Computed values

LDA on rescaled PBEsol geometries run on cubic Cu [Fm-3m], large island, one atomic layer thick, on the (110) facet, non-reconstructed, 0 K Wulff shape, step directions considered: [1-10], [1-12] and [001] (remark: the same calculation in r2SCAN+rVV10 missed its lab check; not converged with the slab's thickness or the k-mesh; sensitive to numerical error, as the lowest step costs so little) finished: island width ratio w_max/w_min = 20.31, proportion of the island's total edge length in steps running along [1-10] = 95 %, proportion of the island's total edge length in steps running along [1-12] = 0.0 %, proportion of the island's total edge length in steps running along [001] = 4 %